First-principles data

RPBE//rev-vdW-DF2 predicts that the reaction Ti(C6H6)2* → Ti(C6H6)* + C6H6* on Si-terminated C54-TiSi2(111) precovered with 5.5 I per nm² (1.82 nm² cell) (remark: DFT didn't follow the whole path; it binds differently on the clean surface; the clean surface's value is doubtful) has a change in transition-state energy from the clean surface, with both energies relative to the gas of -0.48 eV.
rev-vdW-DF2 gives the surface reaction NH3(ads) → NH2(ads) + H(ads) on Al/Co-terminated CoAl(110) initially covered with 3.3 I adatoms per nm² (supercell area of 0.91 nm²) (remark: this method missed its lab check on clean surfaces' barriers; any barrier to entering the layer is left out) an E_TS − E(gas-phase reactant) of -0.17 eV.
PBEsol on HSE06 geometries predicts that a complex of tin at the hafnium position and niobium at the hafnium position in monoclinic HfO2 (charge -2, spin 1/2, about C1 symmetry, nucleus: O with 3 Hf at 2.07 to 2.32 Å and 1 Nb at 2.27 Å, 2.27 Å from the atom with the most spin) (remark: the sign means little, as η is near 1) has a ¹⁷O NQCC of -1.26 MHz.
optB88-vdW//rev-vdW-DF2 gives the reaction Ru(dmbd)(CO)3* → Ru(CH3C(CH)C(CH2)CH3)(CO)3* + H* on Ru(10-15) precovered with 11.8 H per nm² (1.69 nm² cell, dmbd: 2,3-dimethylbutadiene) (remark: the same calculation in rev-vdW-DF2 missed its lab check on clean surfaces' barriers; the clean surface was searched harder than the layer; it binds differently on the clean surface) a change in transition-state energy from the clean surface, with both energies relative to the gas of 2.54 eV.
r²SCAN + one-dimensional multiphonon theory with HSE06 coupling gives a complex of a hydrogen interstitial and carbon at the silicon position in alpha-quartz SiO2 [P3221, trigonal] (total magnetic moment 1 μB for q = 0 and 0 μB for q = -1, metastable configuration at q = -1) (remark: it has rearranged away from the named sites; one charge is never the lowest (negative U); such values missed their lab check badly, and real capture can be far faster) an electron capture cross-section σ_n at 300 K via direct multiphonon emission, defect charge q = 0 before capture of 1.2e-14 cm².
PBEsol + Landauer transport gives the fcc Ir Σ9 (221)[1-10] symmetrical tilt grain boundary containing Co (replacing Ir, 2.25 solute atoms per nm²) (remark: the same calculation in r2SCAN missed its lab check on pure metals' clean boundaries; the functionals differ widely on the added resistance; what a magnetic solute adds depends strongly on the functional; may not be converged) an impurity-induced excess boundary resistance (resistance × area) of 0.074 fΩ m², an area-normalized resistance of 0.684 fΩ m², a mean electron reflection probability of 57.5 % and a G/A (Landauer) of 0.8407 ×10¹⁵ S/m².
HSE06 gives a complex of lanthanum at the aluminum position and carbon at the oxygen position in alpha-Al2O3 (charge -1, spin 1/2, about C1 symmetry, nucleus: Al with 5 O at 1.88 to 2.06 Å and 1 C at 1.89 Å, 1.89 Å from the atom with the most spin) (remark: the isotropic part lacks core polarization) an isotropic ²⁷Al HFCC of -39.1 MHz and a ²⁷Al anisotropic hyperfine constant b (A∥ = a + 2b) of 1.86 MHz.
r²SCAN+rVV10 gives a C atom (in C3NiO3; bonded to O and Ni) of the adsorbed product of the step Ni(CO)4 → Ni(CO)3* + CO* on bare Rh(111) surface (areal coverage of 1.01 per square nanometer) (remark: the product may have lower forms) a bond distance R(C–O) of 1.14 Å, a bond distance R(C–Ni) of 1.77 Å and a height above the topmost non-hydrogen atom of the adsorbate-free surface of 3.8 Å.
r²SCAN+rVV10 predicts that an amorphous Si3N4 model with F and NH, rearranged, after 6.9 HF per square nanometre have adsorbed (1.16 nm² supercell) (remark: a rebuilt layer, which a real surface needn't reach; from a provisional projection; one patch of a glass that a learned potential made) has an average ICOHP of the intact Si–N back bonds before surface modification (lifted surface Si bonded to 2 added F) of -8.08 eV and a post-modification average ICOHP of the intact back-bonds to N from a raised surface Si coordinated to 2 added F of -8.75 eV.
r2SCAN gives an O atom (bonded to 1 In, 1 Ga and 1 Zn; 2.10 Å from the defect) at interstitial H (charge -1; as a hydroxyl; nearest metals Zn at 2.6 Å, Zn at 2.7 Å, Zn at 2.9 Å, Ga at 3.0 Å and In at 3.2 Å) in In-Ga-Zn oxide (amorphous, 1:3:6 metal atomic ratio) (remark: such values missed their lab check; a learned potential made the glass; it may ionize in a larger cell; metals trap two of the electrons, and in HSE06 such forms are almost never as stable as charge +1) a C_Q(¹⁷O) of 2.80 MHz and an electric-field-gradient (EFG) asymmetry η of 0.62.
r²SCAN+rVV10 gives the reaction O-Ta(NMe2)4* + H2O → O-Ta(NMe2)3(OH)* + HNMe2 (co-reactant's ligand exchange; following O-H* + Ta(NMe2)5 → O-Ta(NMe2)4* + HNMe2; the grafted Ta is bonded to one O of the surface) on hydroxylated hexagonal-phase La2O3 (0001) (OH coverage = 10.0 nm⁻²) (1.20 nm² supercell) a d(H–N) at the TS (bond formed) of 1.35 Å, a d(Ta–O) at the TS (bond formed) of 2.34 Å, a TS bond length of the O–H bond that is cleaved of 1.17 Å, a TS bond length of the Ta–N bond that is cleaved of 2.29 Å and a lower bound on the size of the imaginary frequency along the reaction coordinate at the TS of 788 cm⁻¹.
RPBE ΔSCF on r²SCAN+rVV10 geometries gives a C atom (in C2H6In; bonded to 3 H and In; one of 2 alike) of the adsorbed product of the step InMe3 → InMe2* + Me* on bare Cu(111) surface (areal coverage of 1.14 per square nanometer) (remark: its lab check passed, but had no case like this; the product may have lower forms) a C 1s core-level binding energy relative to E_F (calibrated against one experimental peak) of 283.15 eV.
PBEsol (partly with r²SCAN force constants) + T-matrix and Boltzmann transport predicts that a nitrogen interstitial in wurtzite ZnO (q = +1, 2 unpaired e⁻, directional avg., excl. free-carrier scattering) (remark: the same calculation in r2SCAN missed its lab check on dopants that give free carriers; the defect's scattering is probably a little low; leaves out scattering by the defect's spin or reorientation; from a small supercell, whose images affect the defect strongly) has a lattice heat conductivity for 1 × 10¹⁷ defects per cubic centimetre at 300 K of 46.4 W/(m K), a phonon thermal conductivity at 300 K and a defect density of 1 × 10¹⁸ cm⁻³ of 46.2 W/(m K), a phonon thermal conductivity at 300 K and a defect density of 1 × 10¹⁹ cm⁻³ of 44.6 W/(m K), a κ_L at 300 K with 1 × 10²⁰ defects/cm³ of 35.4 W/(m K) and a phonon thermal conductivity at 300 K and a defect density of 1 × 10²¹ cm⁻³ of 18.0 W/(m K).
rev-vdW-DF2 gives Pt adatom/4H-SiC(0001):H (one H on each outermost Si) (remark: the same calculation in r2SCAN+rVV10 missed its lab check on metal adatoms; it has partly or wholly broken a bond of the surface) an adatom adsorption energy, E_ads = E(slab+atom) − E(slab) − E(atom) of -4.201 eV.
r2SCAN predicts that an isolated Ca atom dissolved in borosilicate glass (B/Si = 4/15) (mean of per-cell minimum-energy sites) (remark: not checked against measurements; the glass is a bond-switching model) has an ε(0/2+) − E_v of 3.55 eV.
r²SCAN with HSE06 band edges gives interstitial Ni in ZrSiO4 [I41/amd] (with the pure elements as reservoirs) (remark: a lower state may be missing; not checked against measurements) a defect formation energy with E_F halfway between the VBM and CBM of 2.73 eV and a stable charge state q at midgap E_F of 2 e.
RPBE//r²SCAN+rVV10 gives initially clean m-ZrO2(-111) with an adsorbed HCl density of 1.5 × 10¹⁴ cm⁻² (1.33 nm² supercell) a surface-modification-induced change in vacuum level relative to the electrostatic potential at the slab center of 0.21 eV.
r²SCAN+rVV10 predicts that the band of the O-H stretch of OH bonded to Si (one mode per cell) at the reacting site after the step H2O(g) → OH* + H* (at the two atoms of one dimer (bare Si and bare Ge)) on adsorbate-free Si(001)-(2x1) (2.4 nm² surface cell) (remark: not checked against measurements; the product may have lower forms) has an IR intensity per cell from the dynamic dipole normal to the surface of 15 km/mol.
RPBE on r²SCAN geometries predicts that vacancy-mediated migration of zirconium in cubic ScAl [Pm-3m, cubic] (replacing scandium, with a scandium-site vacancy as its partner) (remark: not checked against measurements; the whole cell distorts, so it may depend on the cell's size; activation energies built on it missed their lab check) has a 3D migration barrier of 1.37 eV and an energy of the highest solute–vacancy exchange transition state above the lowest-energy solute–vacancy pair of 1.37 eV.
PBEsol on HSE06 geometries predicts that osmium at the gallium position in monoclinic InGaZnO4 [P2/m, monoclinic] (Ga and Zn ordered in rows, charge 0, spin 3/2, about Cs symmetry, nucleus: Ga with 5 O at 1.84 to 2.24 Å, 3.44 Å from the atom with the most spin, mean of 2 alike) has a C_Q(⁶⁹Ga) of 14.4 MHz and a Voronoi atomic spin population ρ of 0.018 electrons.
HISS predicts that Hf_Ga point defect close to the interface of amorphous HfO2 on amorphous InGaZnO4 (z = 2.2 Å into a-InGaZnO4 (z = 0 at interface 1), bonding neighbors: 5 O) (remark: one site in one model; shallow levels aren't counted) has a Fermi-level-independent charge state in the band gap of amorphous InGaZnO4 of 1 e.
transition-state theory on r²SCAN+rVV10 predicts that one N2 molecule in amorphous Si44O66 cell representing SiOₓ at x = 1.5 (at one cell's bottleneck, in a ring of 10 Si and 9 O atoms, centred 2.48 Å from the nearest atom of the undisturbed glass, closest contact N to O 2.71 Å) (remark: not checked against measurements; the glass is a bond-switching model; uncertain by an order of magnitude or more; a real film may be far more permeable) has a log_10 of the 25 °C dilute-gas permeability through that cell, expressed in mol s⁻¹ m⁻¹ Pa⁻¹ of -17.9, a log_10 of the 200 °C dilute-gas permeability through that cell, expressed in mol s⁻¹ m⁻¹ Pa⁻¹ of -16.7, a log_10 of the 400 °C dilute-gas permeability through that cell, expressed in mol s⁻¹ m⁻¹ Pa⁻¹ of -16.1 and a log_10 of the 900 °C dilute-gas permeability through that cell, expressed in mol s⁻¹ m⁻¹ Pa⁻¹ of -15.3.